Q: What does r2SCAN+rVV10 with HSE06 band edges give for selenium replacing arsenic in Sr3Si2As4 [C2/c] (8f position, fractional coordinates 0.24, 0.43, 0.25, synthesis conditions most favouring the defect)?
A: The formation energy ΔEf with the Fermi level at the center of the bandgap is 0.63 eV.

Task: estimate the r2SCAN+rVV10 with HSE06 band edges result for a vacant bismuth site in BiCuS2 [Pnma] (growth conditions most conducive to defect formation) (remark: further charges may be stable).
Answer: formation energy ΔEf with the Fermi level at the center of the bandgap 1.84 eV

Task: estimate the r2SCAN+rVV10 with HSE06 band edges result for gallium on the cadmium site in CdGa4Sb4Se [R3m] (growth conditions most conducive to defect formation).
Answer: formation energy ΔEf with the Fermi level at the center of the bandgap 0.63 eV

Task: estimate the r2SCAN with HSE06 band edges result for a vacant scandium site in rock-salt scandium nitride [Fm-3m] (growth conditions most conducive to defect formation) (remark: further charges may be stable).
Answer: formation energy ΔEf with the Fermi level at the center of the bandgap 5.78 eV

Q: What does r2SCAN with HSE06 band edges give for a vacant potassium site in K2Zr(BO3)2 [R-3m] (growth conditions most conducive to defect formation) (remark: further charges may be stable)?
A: The formation energy ΔEf with the Fermi level at the center of the bandgap is -0.16 eV.

Q: What does r2SCAN+rVV10 with HSE06 band edges give for selenium on the sulfur site in ordered SiSe0.5S1.5 [Cm] (2a position (0.62, 0, 0.32), optimal growth conditions for forming this defect)?
A: The formation energy ΔEf with the Fermi level at the center of the bandgap is 0.02 eV.

Task: estimate the r2SCAN+rVV10 with HSE06 band edges result for lithium replacing zinc in CaZn2Sb2 [P-3m1] (growth conditions most conducive to defect formation) (remark: Its formation energy is below zero at every Fermi level, so either the crystal takes up this defect in bulk, or a competing phase that would limit it isn't listed).
Answer: formation energy ΔEf with the Fermi level at the center of the bandgap -0.37 eV

Task: estimate the r2SCAN+rVV10 with HSE06 band edges result for phosphorus replacing nitrogen in C10H8CdN6S2 [Cmce] (16g site at fractional coordinates 0.17, 0.08, 0.15, in equilibrium with the competing phases the host would decompose into).
Answer: formation energy ΔEf with the Fermi level at the center of the bandgap 2.78 eV

Q: What does r2SCAN with HSE06 band edges give for a vacant bismuth site in BiAsO4 (bismuth arsenate) [P2_1/c] (growth conditions most conducive to defect formation)?
A: The formation energy ΔEf with the Fermi level at the center of the bandgap is 1.83 eV.

Task: estimate the r2SCAN with HSE06 band edges result for fluorine replacing oxygen in Bi3ScO6 [R-3] (18f position, fractional coordinates 0.02, 0.17, 0.88, synthesis conditions most favouring the defect) (remark: further charges may be stable).
Answer: formation energy ΔEf with the Fermi level at the center of the bandgap 0.05 eV

Q: What does r2SCAN+rVV10 with HSE06 band edges give for a vacant gallium site in AgZnGaTe3 [Cm] (growth conditions most conducive to defect formation) (remark: further charges may be stable)?
A: The formation energy ΔEf with the Fermi level at the center of the bandgap is 0.91 eV.

Q: What does r2SCAN with HSE06 band edges give for magnesium replacing aluminum in dmitryivanovite (monocalcium aluminate) (4e position (0.3, 0.1, 0.89), grown under conditions most conducive to this defect)?
A: The formation energy ΔEf with the Fermi level at the center of the bandgap is 1.01 eV.

Task: estimate the r2SCAN with HSE06 band edges result for chlorine replacing sulfur in SrAl2S4 (strontium thioaluminate) [Fddd] (Wyckoff site 32h, x = 0.0, y = 0.25, z = 0.67, growth conditions giving the lowest defect formation energy).
Answer: formation energy ΔEf with the Fermi level at the center of the bandgap 0.61 eV

Task: estimate the r2SCAN+rVV10 with HSE06 band edges result for selenium on the antimony site in SbAsSe3 [Pnma] (growth conditions most conducive to defect formation).
Answer: formation energy ΔEf with the Fermi level at the center of the bandgap 0.85 eV

Task: estimate the r2SCAN with HSE06 band edges result for chlorine replacing oxygen in CaFe2O4-type strontium yttrium oxide (4c site at fractional coordinates (0.07, 0.25, 0.58), growth optimized for forming this defect) (remark: further charges may be stable).
Answer: formation energy ΔEf with the Fermi level at the center of the bandgap 0.63 eV

Q: What does r2SCAN+rVV10 with HSE06 band edges give for carbon replacing arsenic in ordered In0.75Al0.25As [P-43m] (growth conditions most conducive to defect formation)?
A: The formation energy ΔEf with the Fermi level at the center of the bandgap is 2.18 eV.

Task: estimate the r2SCAN with HSE06 band edges result for aluminum replacing silicon in sinoite (disilicon dinitride oxide) (growth conditions most conducive to defect formation) (remark: further charges may be stable).
Answer: formation energy ΔEf with the Fermi level at the center of the bandgap 0.55 eV

Task: estimate the r2SCAN+rVV10 with HSE06 band edges result for O on Sb's site in hexagonal antiperovskite Ba3SbN [P63/mmc] (in the growth that favours it most).
Answer: formation energy ΔEf with the Fermi level at the center of the bandgap 2.04 eV

Task: estimate the r2SCAN with HSE06 band edges result for a hydrogen interstitial defect in YScO2Se [P2_1/m] (growth conditions most conducive to defect formation).
Answer: formation energy ΔEf with the Fermi level at the center of the bandgap 1.82 eV

Task: estimate the r2SCAN with HSE06 band edges result for a vacant calcium site in CaAl2SiO6 [Cc] (growth conditions most conducive to defect formation).
Answer: formation energy ΔEf with the Fermi level at the center of the bandgap 0.41 eV

Task: estimate the r2SCAN with HSE06 band edges result for a hydrogen interstitial defect in Ba2ZnF6 [I4/mmm] (growth conditions most conducive to defect formation).
Answer: formation energy ΔEf with the Fermi level at the center of the bandgap 1.11 eV

Q: What does r2SCAN with HSE06 band edges give for a vacant selenium site in spinel magnesium scandium selenide [Fd-3m] (growth conditions most conducive to defect formation) (remark: further charges may be stable)?
A: The formation energy ΔEf with the Fermi level at the center of the bandgap is 0.62 eV.

Task: estimate the r2SCAN+rVV10 with HSE06 band edges result for oxygen replacing bromine in ZrNBr (zirconium nitride bromide) [R-3m] (growth conditions most conducive to defect formation).
Answer: formation energy ΔEf with the Fermi level at the center of the bandgap 1.38 eV

Q: What does r2SCAN with HSE06 band edges give for Li on Ca's site in CaBi6V4O20 [P-1] (in the growth that favours it most) (remark: further charges may be stable)?
A: The formation energy ΔEf with the Fermi level at the center of the bandgap is 0.13 eV.

Q: What does r2SCAN+rVV10 with HSE06 band edges give for Sn on In's site in Cu2In2Te3S [C2] (in the growth that favours it most)?
A: The formation energy ΔEf with the Fermi level at the center of the bandgap is 0.53 eV.

Q: What does r2SCAN+rVV10 with HSE06 band edges give for oxygen replacing phosphorus in CuP10 [P-1] (2i site at (0.25, 0.91, 0.55), under the growth conditions most favorable for the defect)?
A: The formation energy ΔEf with the Fermi level at the center of the bandgap is 1.97 eV.

Q: What does r2SCAN+rVV10 with HSE06 band edges give for lithium replacing magnesium in ordered Mg0.5Hg0.25Cd0.25Se [I-42m] (growth conditions most conducive to defect formation)?
A: The formation energy ΔEf with the Fermi level at the center of the bandgap is 0.39 eV.

Task: estimate the r2SCAN+rVV10 with HSE06 band edges result for F on O's site in WO(P2O7) [C2/m] (site 4i at 0.01 0 0.76, in the growth that favours it most) (remark: further charges may be stable; Its formation energy is below zero at every Fermi level, so either the crystal takes up this defect in bulk, or a competing phase that would limit it isn't listed).
Answer: formation energy ΔEf with the Fermi level at the center of the bandgap -0.84 eV

Task: estimate the r2SCAN+rVV10 with HSE06 band edges result for aluminum on the indium site in ordered In0.5Al0.5Sb [I-42d] (growth conditions most conducive to defect formation).
Answer: formation energy ΔEf with the Fermi level at the center of the bandgap 0.06 eV

Q: What does r2SCAN+rVV10 with HSE06 band edges give for a vacant beryllium site in Ag2BeSnSe4 [I-42m] (growth conditions most conducive to defect formation)?
A: The formation energy ΔEf with the Fermi level at the center of the bandgap is 0.78 eV.

Q: What does r2SCAN+rVV10 with HSE06 band edges give for a vacant sulfur site in r-boron monosulfide [R-3m] (growth conditions most conducive to defect formation)?
A: The formation energy ΔEf with the Fermi level at the center of the bandgap is 3.62 eV.

Q: What does r2SCAN with HSE06 band edges give for a vacant oxygen site in Y6SeO12 [R-3] (18f site at (0.04, 0.18, 0.89), in equilibrium with the host's decomposition products) (remark: further charges may be stable)?
A: The formation energy ΔEf with the Fermi level at the center of the bandgap is 1.93 eV.